| Compound | System | Method | Remark | Shortest distance from the molecule's C to the surface's Co [Å] | Elongation of the molecule's most stretched C-H bond on adsorption [%] | Net Bader charge of the adsorbed molecule [e] |
|---|---|---|---|---|---|---|
| bare (0001) face of cobalt | (1,3-cyclohexadiene)(p-cymene)ruthenium adsorbed, 1.47 nm² periodic slab model | r2SCAN+rVV10 | a lower, reacted state exists | 2.21 | 6 | -0.12 |